First-principles data

α-cristobalite SiO2(101) with 4.9 single silanols per nm², reaction O-Co(iPr-amd)* + HCOOH → O-Co(O2CH)* + HiPr-amd (co-reactant's ligand exchange; following O-H* + Co(iPr-amd)2 → O-Co(iPr-amd)* + HiPr-amd; the grafted Co is bonded to one O and one OH of the surface; iPr-amd = N,N'-diisopropylacetamidinato), 1.63 nm² cell by transition-state theory on RPBE//r²SCAN+rVV10 (remark: r2SCAN+rVV10 missed its lab check on barriers; a lower path may exist; the reference surface isn't in its lowest form; the reference surface relaxed to a lower form) -> log10 of the rate coefficient in s⁻¹ for crossing the barrier out of the adsorbed state at 100 °C 11.0, log10 of the rate coefficient in s⁻¹ for crossing the barrier out of the adsorbed state at 200 °C 11.5, log10 of the rate coefficient in s⁻¹ for crossing the barrier out of the adsorbed state at 300 °C 11.8, log10 of the rate coefficient in s⁻¹ for crossing the barrier out of the adsorbed state at 400 °C 12.0